Simulation summary

Calculations on Cu$_{6}$NiPt in C2/m, no. 12 with HSE06 yield a N(E) within ~0.4 eV of E$_{F}$ of 0.263 states/eV per atom.

With r²SCAN, we obtain for ordered Cs$_{0.75}$Rb$_{0.25}$SnBi in Cm, no. 8 a mean interatomic distance between cesium and its 16 nearest neighbouring atoms of 4.394 Å and a mean interatomic distance between rubidium and its 16 nearest neighbouring atoms of 4.363 Å.

With PBEsol, we obtain for a (1 0 1) slab of Ir$_{5}$Ru$_{4}$V$_{4}$ in I4/m, no. 87 (film 10.5 angstroms in thickness) a N(E) within ~0.2 eV of E$_{F}$ of 1.005 states/eV per atom.

Calculations on a (11$\bar{2}$0) slab of TiCrSiN in R3m, no. 160 (film 7.2 angstroms in thickness) with PBEsol (remark: doubtful) yield a work function of 3.8 eV.

Calculations on AlPd$_{5}$Pt$_{2}$ in Pbam, no. 55 with v2-sregTM yield a N(E) within ~0.4 eV of E$_{F}$ of 1.027 states/eV per atom.

With HSE12, we obtain for a (1 0 0) slab of Eu$_{2}$CN$_{2}$Cl$_{2}$ in C2/m, no. 12 (film 9.4 angstroms in thickness) a net magnetization of 2.0 Bohr magnetons per atom.

Calculations on Zn at the Co position (Zn$_\text{Co}$) in CoPtO$_{2}$ in R$\bar{3}$m, no. 166 (1 in every 7 substituted) with r²SCAN yield a substitution energy of 0.3 eV.

As measured, undoped SiTe (amorphous) has an optical gap of 1.24 eV (mobility edge to mobility edge transition, pump-probe reflectivity). Calculations on S at the Te position (S$_\text{Te}$) in SiTe in Cmc2$_{1}$, no. 36 (12.5% S-doped) with mBEEF yield a calculated widest band gap in the vicinity of the Fermi level of 0.855 eV and a calculated HOMO-LUMO gap of 0.855 eV.

Calculations on a neutral native Si interstitial (Si$_\text{i}$) in RhRu$_{3}$Y$_{2}$Si$_{4}$ in P$\bar{4}$m2, no. 115 (30-atom simulation cell, with respect to the elemental phases) with PBEsol yield a formation enthalpy of 2.4 eV.

With SevenNet-0 (machine-learned potential), we obtain for CuRb$_{3}$Cs$_{2}$Sb$_{2}$ in R3m, no. 160 a G$_{VRH}$ of 7.25 GPa, a modulus of elasticity (Hill average) of 19.00 GPa, an ω$_{max}$(Γ) of the simulation cell of 231.2 cm^-1, an excess enthalpy over a mechanical mixture of R$\bar{3}$m Cs$_{5}$CuSb$_{2}$ and R$\bar{3}$m Rb$_{5}$CuSb$_{2}$ of -10.42 meV per atom, a Poisson's ratio (Voigt–Reuss–Hill average) of 0.311 and a longitudinal wave velocity of the polycrystalline aggregate of 2.550 km s⁻¹.

With WC, we obtain for Si substituting for Ga (site 2 of 8) in Ga8PAs7 in Cm (1 in 16) (remark: doubtful: it includes the strain energy of another functional's geometry) a substitution energy of 1.2 eV.

With HSE06, we obtain for a (110) film of KNa2Sb (about 8 Å thick) a calculated energy gap of 0.7 eV.

Calculations on Al$_{2}$In$_{3}$NP$_{4}$ in Cm, no. 8 with PBEsol yield a transverse elastic wave velocity in the polycrystal of 3.064 km s⁻¹ and a Θ$_{D}$ (elastic) of 369.6 K.

Calculations on a neutral Ir monovacancy (V$_\text{Ir}$) (4-fold site) in Sn$_{2}$Ir$_{2}$Ca in P4/nmm, no. 129 (30-atom simulation cell, with respect to the elemental phases) with HSE06 (remark: doubtful: it includes the strain energy of another functional's geometry) yield a formation enthalpy of 0.9 eV.

With PBEsol, we obtain for a neutral Ba vacancy in Ba2LaFe3O9 in P-3m1 (45-atom cell, from the pure elements) a formation enthalpy of 6.9 eV.

With vdW-DF-cx, we obtain for P substituting for O in BaMoO4 in I41/amd (1 in 32) a net spin magnetisation per cell of 1 μ_B and a largest local magnetic moment (spin contribution) of 0.676 μ_B.